{"formula": "gaseous PtOBr", "case": "name: bromooxoplatinum", "xc": "ωB97M-V//ωB97X-D3(BJ)", "remark": "a ground state's spin is unsure; spin-contaminated", "contribution of platinum 5d atomic orbitals to the molecular orbital that loses an electron on vertical ionization [%]": 38, "contribution of platinum 6s atomic orbitals to the molecular orbital that loses an electron on vertical ionization [%]": 30, "contribution of oxygen 2p atomic orbitals to the molecular orbital that loses an electron on vertical ionization [%]": 26, "RMS radius of the orbital vacated by vertical ionization [Å]": 1.5}
{"formula": "gaseous Pt(PF3)", "case": "name: (trifluorophosphine)platinum", "xc": "ωB97M-V//ωB97X-D3(BJ)", "contribution of platinum 5d atomic orbitals to the molecular orbital that loses an electron on vertical ionization [%]": 54, "contribution of platinum 6s atomic orbitals to the molecular orbital that loses an electron on vertical ionization [%]": 32, "contribution of phosphorus 3p atomic orbitals to the molecular orbital that loses an electron on vertical ionization [%]": 5, "contribution of phosphorus 3s atomic orbitals to the molecular orbital that loses an electron on vertical ionization [%]": 4, "RMS radius of the orbital vacated by vertical ionization [Å]": 1.4}
{"formula": "gaseous Pt(CO)2(SMe2)", "case": "name: dicarbonyl(dimethyl sulfide)platinum", "xc": "ωB97M-V//ωB97X-D3(BJ)", "contribution of platinum 5d atomic orbitals to the molecular orbital that loses an electron on vertical ionization [%]": 38, "contribution of sulfur 3p atomic orbitals to the molecular orbital that loses an electron on vertical ionization [%]": 29, "contribution of carbon 2p atomic orbitals to the molecular orbital that loses an electron on vertical ionization [%]": 12, "contribution of oxygen 2p atomic orbitals to the molecular orbital that loses an electron on vertical ionization [%]": 10, "contribution of carbon 2s atomic orbitals to the molecular orbital that loses an electron on vertical ionization [%]": 4, "RMS radius of the orbital vacated by vertical ionization [Å]": 2.1}
{"formula": "gaseous Pt(O2CH)2", "case": "name: bis(formato)platinum", "xc": "ωB97M-V//ωB97X-D3(BJ)", "contribution of platinum 5d atomic orbitals to the molecular orbital that loses an electron on vertical ionization [%]": 79, "contribution of oxygen 2p atomic orbitals to the molecular orbital that loses an electron on vertical ionization [%]": 21, "RMS radius of the orbital vacated by vertical ionization [Å]": 1.3}
{"formula": "gaseous PtCp(OH)", "case": "name: (cyclopentadienyl)(hydroxo)platinum", "xc": "ωB97M-V//ωB97X-D3(BJ)", "contribution of platinum 5d atomic orbitals to the molecular orbital that loses an electron on vertical ionization [%]": 44, "contribution of carbon 2p atomic orbitals to the molecular orbital that loses an electron on vertical ionization [%]": 30, "contribution of platinum 6s atomic orbitals to the molecular orbital that loses an electron on vertical ionization [%]": 18, "contribution of oxygen 2p atomic orbitals to the molecular orbital that loses an electron on vertical ionization [%]": 6, "RMS radius of the orbital vacated by vertical ionization [Å]": 1.9}